Calculated properties

[DD-RSH-CAM] 3C-SiC (F-43m), substitutional Pd on the Si site: distance from the Pd atom to its nearest neighbour, C (charge -1) = 2.08 Å, displacement of the Pd atom from the lattice site (charge -1) = 0.01 Å